compound, symmetry, case, functional, calculated bandgap [eV]
rhombohedral GaTi6C(11-20), "R-3, no. 148", 11.6 Å thick, HISS, 0.00